Simulation summary

[PBEsol on HSE06 geometries] monoclinic zirconium oxide (P21/c), vacancy–Mg defect pair (V_O–Mg_Zr), charge +1, spin 1/2, on the O site with 3 Zr at a mean 2.09 Å, about C1 symmetry, nucleus: Zr with 7 O at 2.03 to 2.27 Å, 2.21 Å from the atom with the most spin (remark: this charge is never the stable one): quadrupole coupling eQVzz/h of ⁹¹Zr = 18.5 MHz, net spin on the atom (in its Voronoi cell) = -0.011 electrons
[DD-PBE0 on HSE06 geometries] zirconium orthosilicate (I41/amd), N–N defect pair (N_O–N_O), charge +1, spin 1/2, about C1 symmetry, nucleus: Zr with 6 O at 2.06 to 2.42 Å and 2 N at 2.16 to 2.25 Å, 2.16 Å from the atom with the most spin (remark: a lower, rearranged state exists): quadrupole coupling eQVzz/h of ⁹¹Zr = -33.9 MHz, net spin on the atom (in its Voronoi cell) = 0.007 electrons
[PBEsol on HSE06 geometries] HZO (Pc), H–W defect pair (H_i–W_Hf), polar orthorhombic phase, Hf and Zr in alternate (001) planes, charge -2, spin 1/2, about C1 symmetry, nucleus: Zr with 7 O at 2.05 to 2.22 Å, 3.44 Å from the atom with the most spin (remark: not checked against measurements): quadrupole coupling eQVzz/h of ⁹¹Zr = -14.7 MHz